Relaxed structures from a DFT study of Ti(NMe2)4 adsorbed on fluorinated bixbyite In2O3(111), with 3.4 bridging F per nm²

They can include metastable forms and reference structures, such as a clean host or a free molecule. Learned potentials proposed many of the starting structures, and made any amorphous part.

A slab (C8F12H24In48N4O66Ti), relaxed in r2SCAN+rVV10 with the first 43 atoms held:
163
Lattice="14.3236 0 0 -7.1618 12.4046 0 0 0 33" pbc="T T F"
F 4.151 0.143 5.001
F 12.12 3.526 5
F 5.206 8.733 5
F -0.077 6.39 5.285
F 1.662 9.144 5.285
F -1.592 9.274 5.285
O 3.451 6.006 5.653
O -3.689 6.41 5.653
O 0.231 12.391 5.653
O 8.844 3.03 5.839
O 5.36 3.228 5.839
O 7.274 6.145 5.839
O 10.521 0.148 5.889
O 2.026 3.216 5.889
O 8.93 9.039 5.889
In -1.907 5.341 6.19
In 3.485 8.084 6.189
In -1.586 11.382 6.19
In 3.672 1.929 6.34
In 7.034 1.99 6.258
In 10.812 2.217 6.339
In 9.079 5.097 6.258
In 5.365 5.315 6.258
In 6.994 8.256 6.339
In -0.003 8.269 6.433
In 1.715 5.209 6.535
In -3.512 8.311 6.535
In 1.789 11.287 6.535
In 0.351 2.24 6.654
In -5.401 10.977 6.654
In 5.042 11.591 6.654
O 1.878 0.639 6.799
O 12.827 1.309 6.797
O 6.772 10.455 6.797
O -0.246 4.362 7.107
O 3.502 10.012 7.106
O -3.265 10.432 7.107
O 5.278 0.785 7.202
O 11.001 4.179 7.202
O 5.2 7.438 7.201
O -1.668 7.31 7.318
O 1.661 7.307 7.317
O -0.001 10.191 7.318
O 7.292 2.252 8.334
O 5.418 4.935 8.333
O 8.707 5.203 8.32
O 10.545 1.851 8.534
O 7.452 8.213 8.526
O 3.474 2.348 8.569
O 1.934 4.87 8.735
O -3.903 8.28 8.704
O 1.962 11.663 8.698
O 0.299 2.028 8.845
O -5.565 11.136 8.834
O 5.264 11.644 8.819
In 12.537 1.35 9.127
In 6.877 10.176 9.133
In 2.052 0.867 9.165
In 5.401 1.302 9.208
In 10.496 4.042 9.205
In 5.58 7.059 9.191
In -3.579 10.313 9.296
In 3.575 10.343 9.292
In 0.015 4.148 9.375
In 7.145 4.143 9.351
In 8.904 6.977 9.449
In 8.745 1.213 9.461
In 3.797 4.215 9.55
In 1.756 6.921 9.484
In -2.045 7.37 9.484
In 0.27 10.5 9.461
O 1.904 9.041 9.738
O -1.6 9.523 9.779
O -1.912 3.384 9.921
O -0.31 6.222 9.857
O 5.181 9.033 9.923
O -3.268 12.352 9.903
O 6.854 0.062 10.127
O 10.815 5.929 10.095
O 3.79 6.408 10.103
O 5.562 3.077 10.383
O 8.875 3.334 10.378
O 6.999 6.032 10.378
O 12.607 0.918 11.246
O 1.653 0.958 11.335
O 7.173 10.463 11.273
O 9.105 0.851 11.463
O 9.023 7.478 11.457
O -3.885 10.192 11.505
O 3.623 10.676 11.478
O 0.288 3.928 11.645
O 3.28 4.139 11.643
O 1.557 7.006 11.7
O -1.896 7.615 11.821
O 0.391 10.225 11.775
In 2.122 9.101 11.921
In -1.743 9.663 11.955
In -1.711 3.025 12.067
In 5.379 9.427 12.083
In -3.633 12.287 12.051
In 7.128 12.379 12.119
In -0.313 6.073 12.162
In 7.319 0.007 12.313
In 3.61 6.168 12.251
In 10.634 6.323 12.279
In 10.824 0.175 12.418
In 8.744 9.293 12.447
In 8.972 2.953 12.456
In 5.277 3.182 12.457
In 7.31 6.296 12.452
In 1.913 2.824 12.574
O -2.104 4.998 12.657
O 3.816 8.206 12.777
O -1.757 11.568 12.777
O 3.799 1.749 12.865
O 7.069 2.118 12.896
O 8.961 5.045 12.892
O 5.506 5.259 12.899
O 10.889 2.227 13.026
O 6.924 8.312 13.014
F -0.179 1.779 13.299
F -5.59 11.382 13.332
F 5.488 11.466 13.309
F 1.948 11.89 13.635
F -4.177 8.13 13.663
H 0.216 8.634 13.93
F 2.377 5.602 13.968
H 1.728 7.728 14.255
N -0.06 6.577 14.422
H -1.865 7.701 14.514
C 0.685 7.845 14.544
H -1.607 4.012 14.633
H 3.939 4.128 14.666
N 2.013 3.199 14.833
H -2.047 5.987 14.881
C -1.39 6.841 15.002
H 3.966 2.395 15.073
H 2.067 1.105 15.196
C 3.438 3.339 15.228
H 0.476 1.852 15.416
Ti 1.101 5.069 15.383
C 1.54 2 15.553
H 0.658 8.216 15.575
H 12.8 2.577 15.68
C -1.521 3.675 15.668
H 3.903 6.016 15.84
H -1.307 7.077 16.07
H 11.894 4.009 16.188
H 3.507 3.593 16.293
N -0.334 4.214 16.303
H 1.754 2.097 16.624
H 3.417 7.549 16.568
C 3.378 6.457 16.683
N 2 6.001 16.753
H 3.919 6.198 17.603
C -0.263 3.785 17.688
H -0.361 2.694 17.76
H 0.231 6.389 17.831
C 1.291 6.638 17.849
H 1.387 7.73 17.788
H 0.684 4.069 18.145
H -1.081 4.225 18.274
H 1.702 6.327 18.819

A slab (C8F12H24In48N4O66Ti), relaxed in r2SCAN+rVV10 with the first 43 atoms held:
163
Lattice="14.3236 0 0 -7.1618 12.4046 0 0 0 33" pbc="T T F"
F 4.151 0.143 5.001
F 12.12 3.526 5
F 5.206 8.733 5
F -0.077 6.39 5.285
F 1.662 9.144 5.285
F -1.592 9.274 5.285
O 3.451 6.006 5.653
O -3.689 6.41 5.653
O 0.231 12.391 5.653
O 8.844 3.03 5.839
O 5.36 3.228 5.839
O 7.274 6.145 5.839
O 10.521 0.148 5.889
O 2.026 3.216 5.889
O 8.93 9.039 5.889
In -1.907 5.341 6.19
In 3.485 8.084 6.189
In -1.586 11.382 6.19
In 3.672 1.929 6.34
In 7.034 1.99 6.258
In 10.812 2.217 6.339
In 9.079 5.097 6.258
In 5.365 5.315 6.258
In 6.994 8.256 6.339
In -0.003 8.269 6.433
In 1.715 5.209 6.535
In -3.512 8.311 6.535
In 1.789 11.287 6.535
In 0.351 2.24 6.654
In -5.401 10.977 6.654
In 5.042 11.591 6.654
O 1.878 0.639 6.799
O 12.827 1.309 6.797
O 6.772 10.455 6.797
O -0.246 4.362 7.107
O 3.502 10.012 7.106
O -3.265 10.432 7.107
O 5.278 0.785 7.202
O 11.001 4.179 7.202
O 5.2 7.438 7.201
O -1.668 7.31 7.318
O 1.661 7.307 7.317
O -0.001 10.191 7.318
O 7.29 2.253 8.335
O 5.416 4.934 8.334
O 8.707 5.202 8.321
O 10.545 1.851 8.534
O 7.453 8.21 8.525
O 3.474 2.349 8.568
O 1.934 4.869 8.736
O -3.903 8.277 8.704
O 1.963 11.664 8.697
O 0.298 2.029 8.845
O -5.566 11.135 8.833
O 5.265 11.644 8.819
In 12.537 1.352 9.128
In 6.876 10.172 9.129
In 2.053 0.867 9.161
In 5.401 1.302 9.208
In 10.493 4.042 9.204
In 5.579 7.056 9.192
In -3.579 10.312 9.295
In 3.575 10.343 9.29
In 0.014 4.149 9.377
In 7.143 4.143 9.353
In 8.744 1.214 9.461
In 1.756 6.92 9.484
In 8.905 6.975 9.452
In -2.044 7.368 9.485
In 0.27 10.501 9.46
In 3.795 4.214 9.555
O 1.904 9.042 9.734
O -1.6 9.523 9.776
O -1.914 3.387 9.923
O -0.309 6.222 9.859
O 5.179 9.03 9.922
O -3.266 12.351 9.903
O 6.855 0.064 10.126
O 10.817 5.926 10.1
O 3.791 6.404 10.107
O 5.557 3.077 10.387
O 8.873 3.333 10.379
O 7 6.032 10.378
O 12.607 0.921 11.245
O 1.657 0.955 11.325
O 7.175 10.451 11.267
O 9.104 0.852 11.463
O 9.026 7.472 11.461
O -3.885 10.189 11.503
O 3.623 10.675 11.475
O 0.283 3.929 11.652
O 3.272 4.138 11.653
O 1.56 7.008 11.696
O -1.896 7.617 11.816
O 0.39 10.227 11.77
In 2.122 9.104 11.915
In -1.744 9.665 11.951
In -1.718 3.04 12.069
In 5.379 9.422 12.083
In -3.636 12.287 12.05
In 7.13 12.367 12.098
In -0.31 6.081 12.172
In 7.319 0.007 12.312
In 3.609 6.167 12.256
In 10.639 6.32 12.286
In 10.827 0.175 12.414
In 8.746 9.288 12.447
In 8.969 2.951 12.456
In 5.27 3.181 12.463
In 7.311 6.292 12.453
In 1.904 2.819 12.58
O -2.095 5.007 12.684
O 3.813 8.207 12.784
O -1.759 11.569 12.774
O 3.788 1.748 12.875
O 7.065 2.116 12.896
O 8.962 5.041 12.895
O 5.505 5.257 12.894
O 10.89 2.227 13.026
O 6.924 8.308 13.014
F -0.15 1.752 13.28
F -5.587 11.379 13.324
F 5.491 11.459 13.3
F 1.95 11.886 13.631
F -4.177 8.13 13.666
H 0.192 8.707 13.947
F 2.364 5.632 13.977
H 1.721 7.809 14.18
N -0.036 6.638 14.417
H -1.875 7.71 14.448
C 0.693 7.911 14.524
H -1.023 3.085 14.73
H 3.864 4.198 14.734
N 1.96 3.21 14.852
H -1.996 6.007 14.904
H 3.931 2.437 15.02
C -1.373 6.893 14.982
C 3.39 3.359 15.244
H 2.081 1.132 15.276
H 0.455 1.807 15.413
Ti 1.082 5.101 15.388
H 11.957 3.967 15.464
C 1.503 2.011 15.587
H 0.716 8.265 15.562
C -1.405 3.48 15.669
H 3.118 7.266 15.681
H -1.298 7.195 16.033
H 12.722 2.621 16.326
H 3.467 3.538 16.322
N -0.457 4.394 16.273
H 1.665 2.148 16.663
C 3.141 6.8 16.663
N 2.095 5.803 16.812
H 4.131 6.34 16.791
H -1.998 5.295 17.387
H 3.038 7.586 17.422
C -0.984 4.899 17.528
H -0.364 5.698 17.93
C 2.19 5.13 18.096
H 1.502 4.287 18.153
H -1.05 4.096 18.276
H 3.208 4.752 18.257
H 1.963 5.82 18.92

A slab (C8F12H24In48N4O66Ti), relaxed in r2SCAN+rVV10 with the first 43 atoms held:
163
Lattice="14.3236 0 0 -7.1618 12.4046 0 0 0 33" pbc="T T F"
F 4.151 0.143 5.001
F 12.12 3.526 5
F 5.206 8.733 5
F -0.077 6.39 5.285
F 1.662 9.144 5.285
F -1.592 9.274 5.285
O 3.451 6.006 5.653
O -3.689 6.41 5.653
O 0.231 12.391 5.653
O 8.844 3.03 5.839
O 5.36 3.228 5.839
O 7.274 6.145 5.839
O 10.521 0.148 5.889
O 2.026 3.216 5.889
O 8.93 9.039 5.889
In -1.907 5.341 6.19
In 3.485 8.084 6.189
In -1.586 11.382 6.19
In 3.672 1.929 6.34
In 7.034 1.99 6.258
In 10.812 2.217 6.339
In 9.079 5.097 6.258
In 5.365 5.315 6.258
In 6.994 8.256 6.339
In -0.003 8.269 6.433
In 1.715 5.209 6.535
In -3.512 8.311 6.535
In 1.789 11.287 6.535
In 0.351 2.24 6.654
In -5.401 10.977 6.654
In 5.042 11.591 6.654
O 1.878 0.639 6.799
O 12.827 1.309 6.797
O 6.772 10.455 6.797
O -0.246 4.362 7.107
O 3.502 10.012 7.106
O -3.265 10.432 7.107
O 5.278 0.785 7.202
O 11.001 4.179 7.202
O 5.2 7.438 7.201
O -1.668 7.31 7.318
O 1.661 7.307 7.317
O -0.001 10.191 7.318
O 7.347 2.209 8.347
O 5.489 4.91 8.314
O 8.713 5.157 8.336
O 3.498 2.343 8.531
O 7.443 8.22 8.534
O 10.539 1.835 8.588
O 1.951 4.867 8.692
O -3.92 8.28 8.688
O 1.961 11.654 8.75
O 0.318 2.06 8.817
O -5.576 11.136 8.831
O 5.238 11.652 8.834
In 2.062 0.871 9.126
In 12.575 1.383 9.09
In 5.422 1.29 9.2
In 10.471 4.015 9.222
In 5.599 7.053 9.188
In 6.862 10.194 9.158
In 0.005 4.196 9.326
In -3.588 10.319 9.307
In 3.545 10.312 9.341
In 7.179 4.089 9.39
In 3.848 4.219 9.441
In 1.817 6.901 9.45
In 8.899 6.963 9.435
In -2.078 7.386 9.454
In 0.271 10.495 9.49
In 8.755 1.191 9.599
O -0.308 6.287 9.806
O 1.877 9.004 9.833
O -1.606 9.558 9.779
O -1.913 3.427 9.898
O 5.169 9.029 9.924
O -3.259 12.369 9.901
O 10.794 5.911 10.094
O 3.833 6.389 10.089
O 6.875 0.089 10.176
O 5.632 3.011 10.413
O 7.006 6 10.36
O 8.885 3.251 10.489
O 12.787 1.012 11.192
O 1.662 0.968 11.257
O 7.114 10.492 11.316
O 3.365 4.05 11.445
O 8.981 7.518 11.422
O 0.28 3.985 11.525
O -3.937 10.205 11.476
O 3.639 10.695 11.545
O 1.622 6.762 11.628
O 9.082 0.781 11.71
O -2.014 7.64 11.691
O 0.37 10.285 11.769
In -1.763 9.652 11.98
In -3.717 12.323 12.045
In -1.634 3.178 12.051
In -0.341 6.223 12.069
In 1.888 8.883 12.057
In 5.286 9.37 12.076
In 0.035 0.013 12.167
In 11.05 0.276 12.172
In 3.551 6.027 12.286
In 10.629 6.381 12.267
In 0.016 12.4 12.343
In 1.889 2.935 12.408
In 7.283 6.313 12.412
In 8.696 9.312 12.41
In 5.179 3.16 12.464
In 9.002 2.988 12.633
O -1.993 5.144 12.768
O 8.985 5.132 12.809
O 3.706 8.128 12.768
O -1.901 11.569 12.772
O 11.023 2.273 12.897
O 5.489 5.231 12.901
O 3.623 1.812 12.981
O 6.861 8.311 12.995
O 6.957 2.117 13.059
F 0.115 1.886 13.335
F 0.159 8.051 13.305
F -5.556 11.421 13.341
F 5.504 11.704 13.361
F -4.212 8.171 13.638
F 2.29 4.696 13.674
H 2.415 11.253 13.87
H 9.763 0.534 14.448
N 0.616 12.171 14.541
C 2.071 11.993 14.614
H 7.035 4.303 14.699
H 0.443 10.057 14.702
N 8.722 3.024 14.929
H -1.059 10.936 14.927
H 3.752 0.971 15.119
C 0.009 10.967 15.133
Ti 7.191 1.69 15.216
H 3.713 3.416 15.225
H 8.509 5.116 15.188
H 10.572 3.944 15.32
C 7.928 4.202 15.323
H 5.221 0.103 15.542
N 5.402 2.201 15.538
H 10.595 2.196 15.47
H 5.197 4.3 15.593
H 2.386 11.607 15.587
C 9.989 3.08 15.66
C 4.629 0.994 15.772
C 4.635 3.395 15.819
H 0.172 10.944 16.217
H 7.629 4.133 16.38
H 9.814 3.179 16.737
H 4.313 0.921 16.821
H 9.605 0.726 16.872
H 4.336 3.431 16.878
N 7.601 1.371 17.094
C 8.829 0.81 17.627
H 5.808 2.144 17.889
H 1.496 12.217 18.057
C 6.729 1.674 18.215
H 9.229 1.438 18.435
H 6.478 0.765 18.782
H 7.229 2.355 18.92
